DFT results

compound & system & theory & remark & energy relative to the polar Pca21 film [meV per formula unit] \\
\hline
Sc-doped orthorhombic Pbcn HfO2 with 6.25% of cation sites doped and charge-compensating O vacancies on 1.56% of O sites & clamped to the polar phase's (001) plane at -1% biaxial strain, in its own lowest orientation, one quasi-random Hf30Sc2O63 cell & r2SCAN+rVV10 & not checked against measurements & 74.7 \\
antipolar Pbca phase of ZrO2 with Er substituted on 6.25% of the cation sites and 1.56% of the O sites vacant for charge compensation & clamped to the polar phase's (001) plane at +2% biaxial strain, in its own lowest orientation, one quasi-random Zr30Er2O63 cell & HSE06 on r2SCAN+rVV10 geometries & not checked against measurements & -8.8 \\
antipolar Pbca phase of ZrO2 with Ba substituted on 6.25% of the cation sites and 3.12% of the O sites vacant for charge compensation & clamped to the polar phase's (001) plane at -2% biaxial strain, in its own lowest orientation, one quasi-random Zr30Ba2O62 cell & r2SCAN+rVV10 & not checked against measurements & -49.8 \\
monoclinic P21/c Hf0.5Zr0.5O2 with 3.12% cation-site Ba doping and 1.56% of O sites vacant for charge compensation & clamped to the polar phase's (001) plane at -1% biaxial strain, in its own lowest orientation, one quasi-random Zr16Hf15BaO63 cell & PBEsol & not checked against measurements & -31.1 \\